Q: What does LAK on r²SCAN geometries give for an In atom (bonded to 5 O; 2.74 Å from the defect) at an O vacancy (charge 0; the missing O was bonded to 3 In and 1 Zn; nearest metals Zn at 1.8 Å, In at 1.8 Å, In at 2.5 Å, In at 2.7 Å and Zn at 3.8 Å) in amorphous In-Zn oxide (In:Zn = 2:1) (remark: such values missed their lab check, which had only other elements; a learned potential made the glass; the sign means little, as η is near 1)?
A: The C_Q (e²qQ/h) of ¹¹⁵In is 289 MHz.

Task: estimate the r²SCAN result for an In atom (bonded to 5 O; 2.97 Å from the defect) at an O vacancy with one H 3.9 Å away (charge +1; as H on metal; the missing O was bonded to 1 In and 3 Zn; the metals nearest to the vacant site are Zn at 2.0 Å, Zn at 2.1 Å, Zn at 2.4 Å, In at 2.5 Å and In at 3.0 Å) in amorphous In-Ga-Zn oxide (In:Ga:Zn = 3:1:1) (remark: such values missed their lab check, which had only other elements; a learned potential made the glass).
Answer: C_Q (e²qQ/h) of ¹¹⁵In -173 MHz and ηQ 0.57

Task: estimate the r²SCAN result for an In atom (bonded to 6 O at 2.11 to 2.37 Å) in amorphous In-Ga oxide (In:Ga = 1:2) (defect-free, quenched sample 7) (remark: such values missed their lab check, which had only other elements; a learned potential made the glass).
Answer: C_Q (e²qQ/h) of ¹¹⁵In 252 MHz and ηQ 0.33

Task: estimate the HSE06 on r²SCAN geometries result for an In atom (bonded to 5 O; 3.76 Å from the defect) at interstitial H (charge -1; as H on metal; nearest metals In at 1.8 Å, Ga at 2.5 Å, Ga at 2.8 Å, Ga at 2.9 Å and Ga at 3.0 Å) in amorphous ternary oxide containing indium and gallium in a mole ratio of 2 to 1 (remark: such values missed their lab check, which had only other elements; a learned potential made the glass; usually not the lowest form at this charge; includes a lasting rearrangement of the glass).
Answer: C_Q (e²qQ/h) of ¹¹⁵In 194 MHz